DFT results

Formula; Space group; System; Method; Remark; Result
CF₂ adsorbed on hydroxylated rutile SnO₂(110), with 4.7 terminal OH and 4.7 bridging OH per nm²; -; non-dissociative adsorption, θ = 0.78 nm⁻²; rev-vdW-DF2//r2SCAN+rVV10; "not checked against measurements; depends on the slab's thickness; at best metastable, as a reacted form is lower in r2SCAN+rVV10; a bond of the surface opens"; E_ad (negative values indicate attraction to the surface) -1.48 eV
low-cristobalite SiO₂(101) carrying 4.9 single (Q³) SiOH groups per 100 Å²; -; reaction O-H* + AlHMe2 → O-AlMe2* + H2 (first ligand exchange), periodic cell with a 1.63 nm² cross section; HSE06-D3(BJ)//r2SCAN+rVV10 with a CCSD(T) cluster correction; not checked against measurements; "adsorption energy E_ads of the reactant (negative = exothermic) -1.34 eV; final-state energy with the by-product desorbed, referenced to the isolated reactants -2.22 eV; reaction energy ΔE_r before product desorption, referenced to the separated reactants -2.27 eV; energy cost of releasing the product molecule from the surface into the gas phase 0.05 eV"
bixbyite indium oxide; Ia-3, cubic; Ca_In, C2 site of the In sublattice, net charge -1, ignoring scattering by free electrons and holes; r2SCAN + T-matrix and Boltzmann transport; "this method missed its lab check on dopants that give free carriers; the defect's scattering is probably a little low"; "phonon thermal conductivity at 300 K and a defect density of 1 × 10¹⁷ cm⁻³ 13.4 W m⁻¹ K⁻¹; phonon thermal conductivity at 300 K and a defect density of 1 × 10¹⁸ cm⁻³ 13.4 W m⁻¹ K⁻¹; phonon contribution to the thermal conductivity at 300 K with 1 × 10¹⁹ defects per cm³ 13.4 W m⁻¹ K⁻¹; κ_ph (T = 300 K, N_def = 1 × 10²⁰ cm⁻³) 12.8 W m⁻¹ K⁻¹; κ_L at 300 K with 1 × 10²¹ defects/cm³ 10.1 W m⁻¹ K⁻¹"
β-silicon nitride; -; Ge_Si, M_tot = 0 μ_B at q = 0, M_tot = 1 μ_B at q = -1; DD-r2SCAN; "one charge is never the lowest (negative U); from an extrapolated curve; such values missed their lab check"; "E(q = -1, R_eq of q = 0) − E(q = -1, R_eq of q = -1) 1.51 eV; Huang–Rhys factor in charge state -1, starting from the geometry of charge state 0 32"
(100) silicon with a 2×1 dimer reconstruction and every dimer atom singly F-terminated; -; "etch step (*Si)2(*SiF)SnF + HF(g) → (*Si)(*SiF)SnF2 + *SiH (HF breaking the Sn-Si back bond; Sn in place of the reacting Si atom), periodic slab with a lateral area of 1.18 nm²"; HSE06-D3(BJ)//r2SCAN+rVV10 with a ωB97M-V cluster correction; not checked against measurements; "adsorption energy E_ads before reaction (negative = exothermic) -0.59 eV; ΔE (separated reactants → product) 0.19 eV"
vapor-phase elimination of atomic I from SnBr₂I to give SnBr₂; -; -; ωB97M-V//ωB97X-D3(BJ); not checked against measurements; BDE(0 K) 0.79 eV
gaseous Hf(CH2tBu)Cl3; -; name: trichloro(neopentyl)hafnium; ωB97M-V//ωB97X-D3(BJ); -; "cation relaxation energy (E_rearranged − E_neutral geometry) -0.89 eV; change in anion energy upon geometry optimization from the neutral structure -0.54 eV"
reaction Rh(MeCp)(chd)(g) + 1/4 CH3CH2OH(g) → Rh(s) + C6H6(g) + 1/4 CH2CO(g) + 3 C2H2(g) + 2 H2(g); -; chd: 1,3-cyclohexadiene; RPBE//rev-vdW-DF2; this method missed its lab check, putting depositions too far uphill; "electronic energy change of the reaction, ΔE 6.52 eV; reaction free energy at 200 °C with each gas at 1 bar 2.20 eV; reaction free energy at 300 °C with each gas at 1 bar 1.44 eV; reaction free energy at 400 °C with each gas at 1 bar 0.69 eV"
extra Zn atom in fluorosilicate glass (SiOF) with 7% F; -; Fermi energy at midgap; PBEsol on r2SCAN geometries; "not checked against measurements; the glass is a bond-switching model; no lower charge was tried"; lowest-energy charge state 0.00 e
w-AlN:Y with Y at 25% of cation sites, located in every other (0001) cation plane; -; fully relaxed Al₃₆Y₁₂N₄₈ supercell, single-domain; r2SCAN; not checked against measurements; "elastic stiffness constant C11 278 GPa; elastic stiffness constant C12 121 GPa; elastic stiffness constant C13 114 GPa; elastic stiffness constant C33 276 GPa; elastic stiffness constant C44 65 GPa"
aluminum; Fm-3m, cubic; cleavage along a (111) plane doped with Ge at Al sites, 3.63 Ge atoms/nm² (1 per 4 primitive surface cells), charge-neutral supercell, cleaved between atomic layers 2.30 Å apart; PBEsol on rescaled r2SCAN geometries; not checked against measurements; "W_sep(with Ge) − W_sep(pure) per Ge atom for rigid cleavage -0.30 eV; rigid-block cohesive strength estimated at the separation of maximum traction in r2SCAN 11.0 GPa; relative change in peak traction compared with the pure crystal, estimated at the r2SCAN peak opening -9.4 %"
amorphous HfO₂ sandwiched between TiN(001) electrodes; -; "Ti atom (bonded to 5 N at 2.03 to 2.12 Å; 2.2 Å from the defect's centre; 2.1 Å into the electrode from the electrode's outer plane) at an N vacancy (4.2 Å into the electrode from the electrode's outer plane) in a stack"; PBEsol ΔSCF on r2SCAN geometries; "atoms' shifts narrowly missed their lab check; one small model of the interface; the stack has a lower, rebuilt form"; "BE(Ti 2p3/2) from the Fermi level after calibration against a single measured line 455.22 eV; Ti 2p binding energy shift with respect to the average peak position within the electrode without the defect -0.39 eV; initial-state (IS) core-level shift ΔE_IS of Ti 2p, with the mean binding energy inside the electrode of the defect-free system taken as zero -0.43 eV; final-state contribution to the Ti 2p core-level shift relative to the mean line inside the electrode without the defect 0.04 eV"